Fe3Ga2 in #166 by DFT (r2SCAN) -> E_f -0.1 eV atom⁻¹
YIrGa3 in P21/m by DFT (r2SCAN) -> E_f -0.7 eV atom⁻¹
Cu5Al in C2/m by DFT (r2SCAN) -> E_f -0.1 eV atom⁻¹
Au2RhZr in #119 by DFT (r2SCAN) -> E_f -0.6 eV atom⁻¹
MnRhTe4 in #10 by r2SCAN+rVV10 -> E_f -0.4 eV atom⁻¹
Cu2VZn3 in #123 by DFT (r2SCAN) -> E_f -0.1 eV atom⁻¹
BiMg3 in #221 by DFT (r2SCAN) -> E_f -0.1 eV atom⁻¹
Mg2NNa2O9P3 in #198 by DFT (r2SCAN) -> E_f -2.5 eV atom⁻¹
C11H13Cl2N3O8 in #4 by r2SCAN+rVV10 -> E_f -0.1 eV atom⁻¹
Tl4CaBr6 in R-3c by r2SCAN+rVV10 -> E_f -1.3 eV atom⁻¹
AuC2GeNb4 in #187 by DFT (r2SCAN) -> E_f -0.5 eV atom⁻¹
CrO6PbSb in #163 by r2SCAN+U -> E_f -1.7 eV atom⁻¹
BrCsFH in #6 by r2SCAN+rVV10 -> E_f -1.9 eV atom⁻¹
Ga3Zn in #65 by DFT (r2SCAN) -> E_f 0.1 eV atom⁻¹
Pd2RuTe2 in #72 by DFT (r2SCAN) -> E_f -0.3 eV atom⁻¹
As2P in #8 by r2SCAN+rVV10 -> E_f 0.0 eV atom⁻¹
F6LiMoNa in #15 by r2SCAN+U -> E_f -2.9 eV atom⁻¹
MnTa6C3S6 in C2/m by DFT (r2SCAN) -> E_f -1.1 eV atom⁻¹
CsKNbF6 in P-31c by DFT (r2SCAN) -> E_f -3.2 eV atom⁻¹
Se2Y5Zn2 in #64 by DFT (r2SCAN) -> E_f -1.0 eV atom⁻¹
LiClO4·H2O in #15 by DFT (r2SCAN) -> E_f -0.8 eV atom⁻¹ [measured: LiClO4(H2O)1 (phase not stated): formation enthalpy -0.8027 eV/atom (298 K)]
Cs2NiCl6 in Fm-3m by r2SCAN+U+rVV10 -> E_f -1.4 eV atom⁻¹
CsO8Se3Y in #2 by DFT (r2SCAN) -> E_f -1.7 eV atom⁻¹
Al9MgNi in #194 by DFT (r2SCAN) -> E_f -0.1 eV atom⁻¹